Compound  Symmetry  Theory  Result
C$_{17}$H$_{18}$FeO  #1  r2SCAN+SOC  SOC-induced valence-band spin splitting 0.00 meV; conduction-band spin splitting 0.00 meV
MgSb$_2$O$_2$(PO$_4$)$_2$  #1  r2SCAN+SOC  SOC-induced valence-band spin splitting 5 meV; conduction-band spin splitting 0.00 meV; SOC-induced spin-splitting parameter α (conduction band) 0.10 eV Å
monoclinic B3Ga2Li2O9Rb  P2/c, no. 13  r2SCAN+SOC  SOC-induced valence-band spin splitting 0.00 meV; VB spin-splitting coefficient α 0.00 eV Å; conduction-band spin splitting 0.00 meV; SOC-induced spin-splitting parameter α (conduction band) 0.00 eV Å
Zr2CoIrAs2  Pm  r2SCAN+SOC  SOC-induced valence-band spin splitting 0.00 meV; conduction-band spin splitting 13 meV; SOC-induced spin-splitting parameter α (conduction band) 0.14 eV Å